Calculations on SrMgPtGe<sub>2</sub> (I-4m2) (+0.75% biaxial strain in the (001) plane) with r2SCAN yield a volume of 20.7 Å³/atom.
With RPA@r²SCAN, we obtain for TiRuAl<sub>2</sub> (P-6m2) a formation energy of -0.38 eV/atom.
Calculations on Ge<sub>3</sub>BiGaTe<sub>6</sub> (R3m) with vdW-DF3-opt1 yield a density of states within about 0.4 eV of the Fermi level of 0.345 states/eV per atom.
With r2SCAN, we obtain for Sr<sub>3</sub>In (P4/mmm) a density of 3.495 g/cm³, a mean distance to the nearest neighbour of 3.663 Å, a lattice constant a of 4.120 Å, a lattice constant c of 10.57 Å and a mean distance from the In site to its 8 nearest neighbours of 3.511 Å.
Calculations on Fe2P-type Pd<sub>2</sub>Ge (+3.6% shear strain between [0001] and [11-20]) with SevenNet-l3i5 (machine-learned potential) yield an energy relative to the unstrained cell of 2.900 meV/atom and a shear stress of 1.664 GPa.
Calculations on Rb4HI2Cl (Cmmm) with r2SCAN (remark: doubtful) yield a hole mass (harmonic mean over directions) of 5.279 m_e.
With AM05, we obtain for Ga2InNAs2 (Cm) a density of states within about 0.4 eV of the Fermi level of 0.081 states/eV per atom.
With PBEsol, we obtain for BaBe<sub>2</sub>As<sub>2</sub> (I4/mmm) a formation energy of -0.65 eV/atom.
With HSE06, we obtain for L12 Pt3Ni (Pm-3m) (+6.75% shear strain between [110] and [001]) a calculated band gap of 0.00 eV.
With vdW-DF3-opt1, we obtain for HfZr<sub>2</sub> (P-6m2) a volume of 22.0 Å³/atom.
Calculations on Sc<sub>3</sub>Se<sub>2</sub>S<sub>2</sub> (C2/m) (+1% biaxial strain in the (001) plane) with MACE-MPA-0 (machine-learned potential) yield a lowest optical phonon at the zone centre (negative if imaginary) of 83.44 cm⁻¹.
With r2SCAN, we obtain for Ti<sub>5</sub>VNiPd (Pmm2) (+1.5% biaxial strain in the (100) plane) (remark: without LO-TO splitting) a highest zone-center phonon of 315 cm-1.